Calculated properties

r²SCAN molecular dynamics predicts that the recoil ejection of Cl from the surface of initially bare amorphous HfO2, then modified (O replaced by 2 Cl: 0.8 per nm²) (kick along the outward normal to the Cl atom, which has 2 Cl-Hf bonds to the surface and lies 0.44 Å below the highest atom, 1.19 nm² cell at 0 K, one trajectory after a recoil of 7.342 eV) (remark: the fragment may still share charge with the slab where its flight was stopped; a learned potential made the glass) has an outward normal displacement of Cl at t = 8.53 fs of 0.53 Å, an outward normal displacement of Cl at t = 17.82 fs of 1.07 Å, an outward normal displacement of Cl at t = 26.27 fs of 1.51 Å, an outward normal displacement of Cl at t = 37.38 fs of 2.04 Å, an outward normal displacement of Cl at t = 49.59 fs of 2.56 Å and an outward normal displacement of Cl at t = 62.9 fs of 3.08 Å.